Computed values

crystal  space group  system  method  remark  result
ZrOHI  R-3m  -  MACE-MPA-0+D3(BJ) (machine-learned potential)  -  elastic modulus C44 2.60 GPa; νH 0.300
TiPt2S2Se4  P3m1  at 2 GPa  GFN1-xTB (tight binding)  doubtful: it relaxed to a cell whose proportions differ from the given one's by over 8%  lowest ω_opt(Γ) (< 0 if imaginary) -45.78 cm-1
B2NP  P-4m2  at 4 GPa  PBEsol  without LO-TO splitting  highest-frequency Γ mode without LO–TO splitting 926 cm-1
GeHfO3  P21/m  -  LDA  -  reciprocal of the direction-averaged inverse hole effective mass 1.469 m₀
Li3ClBr2  Imm2  -  PBEsol  -  average volume per atom 23.0 Å³ per atom
Sn2PbSiO8  Cmmm  -  PBEsol  doubtful: the gap is so narrow that the bands may be inverted  me* 0.16 m₀
Lu3TaO7  C222_1  on the lattice of La3TaO7  DD-PBE0  -  computed band gap 5.67 eV
Ca2MgSbBi  Cmc2_1  -  PET-OMAD-S+D3(BJ) (machine-learned potential)  -  ΔHf -0.88 eV per atom
TiRhAs  F-43m  -  LDA  -  B0 184 GPa
Mn3Pt2  P4/mmm  +2% uniaxial strain along [100]  r2SCAN  not the ground state; doubtful  energy relative to the unstrained structure 2.564 meV/atom; tension-positive uniaxial stress 2.357 GPa
ScGe2TaO8  I-4  -  B3LYP  -  computed band gap 5.49 eV
Fr2LuAgBr6  Fm-3m  +1.5% uniaxial strain along [110], other dimensions held  B1WC  -  computed direct band gap 4.348 eV
LaBr2I  R-3m  -  HSE06+D3(BJ)  -  me* 0.98 m₀
Zr2AlC MAX phase  P63/mmc  -  HSE06  without LO-TO splitting  highest-frequency Γ mode without LO–TO splitting 589 cm-1
SrCaO2  I41/amd  -1.5% uniaxial strain along [110]  PBEsol  -  average volume per atom 15.1 Å³ per atom
Rb2LiTeH  P4/mmm  -  HSE06  -  density ρ 3.354 g/cm3; mean distance to the closest neighbouring atom 2.822 Å; unit cell dimension a 5.630 Å; c-axis lattice parameter 4.787 Å; Li-site bond length averaged over the 2 nearest neighbours 2.393 Å